DFT results

Q: What does HSE give for Li on Al's site next to a vacancy of N in wurtzite AlN (P63mc) (charge -2, spin 1/2, about Cs symmetry, nucleus: Al with 3 N at 1.92 to 1.96 Å, 2.99 Å from the atom with the most spin, mean of 2 alike) (remark: the isotropic part lacks core polarization)?
A: The ²⁷Al Fermi contact coupling A_iso is 85.2 MHz and the b(²⁷Al) = (A_∥ − A_iso)/2 is 13.7 MHz.

Q: What does PBEsol on HSE06 geometries give for a Si substitutional on Al complexed with a N substitutional on O in theta-Al2O3 (charge +1, spin 1/2, on the Al site with 4 O at a mean 1.77 Å and the O site with 3 Al at a mean 1.79 Å, about C1 symmetry, nucleus: Al with 5 O at 1.87 to 2.00 Å and 1 N at 1.97 Å, 1.97 Å from the atom with the most spin) (remark: the isotropic part lacks core polarization)?
A: The ²⁷Al Fermi contact coupling A_iso is -20.2 MHz and the b(²⁷Al) = (A_∥ − A_iso)/2 is 0.66 MHz.